In5P4Sb in Imm2, #44, -3.6% biaxial strain in the (100) plane | DFT (r2SCAN) | longest In–neighbour distance in the first coordination sphere 2.745 Å | strain component in the direction normal to (100) 2.787 %
In2Ba3As3P in C2, #5, at 4 GPa | hybrid DFT (HSE06) | longest In–neighbour distance in the first coordination sphere 2.692 Å | volumetric strain -8.090 %
Ga2InAl2As5 in Cm, #8, +2.4% biaxial strain in the (010) plane | hybrid DFT (HSE06) | longest In–neighbour distance in the first coordination sphere 2.674 Å | strain component in the direction normal to (010) -1.225 %
brownmillerite In2Sr2O5, +2% uniaxial strain along [001] | DFT (r2SCAN) | longest In–neighbour distance in the first coordination sphere 2.252 Å | ⟨ε_⊥⟩ -0.544 %